Computed values

crystal	space group	system	method	net spin on the atom (in its Voronoi cell) [electrons]
diamond cubic elemental silicon	Fd-3m, No. 227	carbon-vacancy complex (CSi–VSi), charge -1, spin 1/2, about Cs symmetry, nucleus: Si with 4 Si at 2.34 to 2.38 Å, 5.91 Å from the atom with the most spin, mean of 2 alike	DD-PBE0 on HSE06 geometries	0.025